Calculated properties

orthorhombic TiMn2Sn intermetallic (Ama2)
functional: MACE-MPA-0 (machine-learned potential)
lowest zone-centre optic mode frequency (negative when imaginary): 50.35 1/cm

orthorhombic tantalum tungsten molybdenum sulfide (Ta2WMoS8) (Pmm2), Cl on the S site (next to 1 Mo and 2 Ta), 12.5% Cl
functional: PBEsol
density of states N(E) averaged over approximately E_F ± 0.4 eV: 0.228 states/eV per atom

Ru3Pt5 (C2/m), neutral Ru vacancy (next to 5 Pt and 7 Ru), 24-atom cell, Ru-rich
functional: PBEsol
formation energy E_f: 1.98 eV

rhombohedral Pb2PF(11-20) surface (R-3m), 4.2 Å film
functional: PBE
specific surface energy: 0.24 J m⁻²